compound	space group	case	theory	remark	result	measured
O6 Pb1 Sr1 Ti2	I4mm, #107	-	HSE	-	calculated least direct gap 3.59 eV; calculated band gap with spin-orbit coupling 3.20 eV	Pb0.5Sr0.5TiO3 (alloy): optical gap 3.55 eV (film)
Al1 Be3 O7 Pb1 Sc1	Cmc21, #36	-	r²SCAN	-	net magnetic moment 0.00 μB/atom	-
orthorhombic LaScO3	Pnma, #62	-	r²SCAN	-	electronic permittivity by r2SCAN 4.63	-
K12 Po1 S29 Ti12	P1, #1	-	r2SCANh	-	volume 24.6 Å³/atom	-
Ga1 Pt1	P63/mmc, #194	(11-20) slab	r²SCAN	-	work function 4.57 eV	-
Lu6YO9(OH)3	P-6	-	r²SCAN	-	formation energy -3.14 eV/atom	-
Fe1 Pt2 V3	P4/mmm, #123	-	r²SCAN	-	volume 13.5 Å³/atom	-
S1 Sb2 Te2	R-3m, #166	-	r2SCAN+D4	-	exfoliation energy 16.0 meV/Å²; exfoliation energy without the dispersion term 5.3 meV/Å²	-
L10 CuAu	P4/mmm, #123	-	r²SCAN	-	density 14.89 g/cm³; energy above competing phases -8 meV/atom; cohesive energy 3.71 eV/atom; states at Fermi level 0.28 per eV per atom	CuAu (tetra-auricupride, P4/mmm): density 15.03 g/cm³
Cr1 O6 Te1 V1	P42nm, #102	-	r2SCAN+U	-	density 5.70 g/cm³; energy above competing phases 9 meV/atom	-
As4 Ca1 Ga2 Si1	I-42m, #121	-	r²SCAN	-	net magnetic moment 0.00 μB/atom	-
Ag16Cd7Mn2Sn7Te24S6I2	Cm	-	r2SCAN+rVV10	-	formation energy -0.26 eV/atom	-
MgPdCd2	P4/mmm	(111) surface, slab: large	RPBE	relaxed again to a volume 10% larger than its try's	adsorption energy of H by RPBE 0.11 eV; adsorption energy of CO by RPBE -0.51 eV; adsorption energy of H less that of CO by RPBE 0.62 eV	-
SrSi(BO3)2	R-3	-	r2SCAN+rVV10	-	formation energy -2.95 eV/atom	-
Zr3RuOs2B3	Pmma	(210) surface	r²SCAN	-	surface energy 2.99 J/m2	-
Fe2 Mn1 S4	I-4, #82	-	r²SCAN	-	shear modulus 18 GPa; Young's modulus 46 GPa	-
Cs2Ba4Ag2Au21	C2/m	-	r2SCAN+rVV10	-	volume 23.7 Å³/atom	-
Cu1 O4 Ti1 Zn1	P4122, #91	-	HSE	-	largest atomic moment 0.75 μB; magnetisation 0.00 T; lead of parallel spins over the best other order -5 meV per magnetic atom	-
Ba1 Pd1 Sr1	R3m, #160	-	r2SCAN+rVV10	-	net magnetic moment 0.00 μB/atom	-
Na1 Pb1	P4/mmm, #123	-	r²SCAN	-	calculated band gap 0.00 eV	-
Cu1 K2 Nb1 O3 Te1	P4/nmm, #129	-	r²SCAN	-	formation energy -1.90 eV/atom	-
Hf2 Os10 Sc5 Ta3	I4/mmm, #139	(107) slab	GGA-PBEsol	-	surface energy 3.13 J/m2	-
Bi1 La3 O2	I4/mmm, #139	-	r²SCAN	-	share of the equilibrium shape on {001} 1 %	-
Cl10 Cr2 F2 Rb1 Tl3 V2	P1, #1	-	r²SCAN	-	bulk modulus 16 GPa	-